First-principles data

AuPO4 [#15] was studied in GGA-PBEsol, where its θ_D from the mean sound velocity equals 233.3 K. ZnHg2Mg2S5 [#160] was studied in GGA-PBEsol, where its θ_D from the mean sound velocity equals 227.6 K.